First-principles data

Task: estimate the HSEsol result for the (001) Nb8Ir surface (Fmmm) (thickness t = 13.7 Å).
Answer: work function 4.72 eV

Task: estimate the GGA-PBEsol result for a (001) film of TiTa2W8 (about 14 Å thick (on the ordered crystal's own axes), with Mo for the outermost W).
Answer: work function 3.93 eV

Task: estimate the GGA-PBEsol result for a sheet of GeTiTe3.
Answer: work function 4.50 eV

Task: estimate the GGA-PBEsol result for the (100) surface of SrNiAgGe (P4/nmm) (5.9 Å film).
Answer: work function 2.84 eV

Task: estimate the LDA result for the (11-20) Mg3Ga surface (P-6m2) (thickness t = 4.8 Å).
Answer: work function 3.65 eV

Task: estimate the r²SCAN result for the (001) Ti2Sn surface (Pnma) (thickness t = 4.3 Å).
Answer: work function 4.04 eV

Task: estimate the mTASK result for the (110) Zr3Ti2Ag surface (P4/mmm) (thickness t = 4.3 Å).
Answer: work function 3.33 eV

Task: estimate the GGA-PBEsol result for the (101) CsCuF3 surface (P4/mbm) (thickness t = 11.7 Å) (remark: doubtful).
Answer: work function 5.43 eV